Calculated properties

When interstitial Cl in a stack of monoclinic HfO2(001) between Ti3AlC(001) electrodes (1.9 Å from the electrode's outer plane at interface 1, 7.5×10¹³ per cm²) is calculated with DFT-PBEsol (remark: one site in one model; not checked against measurements), the formation energy at the electrode's Fermi level (against Cl2 molecules) is -1.43 eV.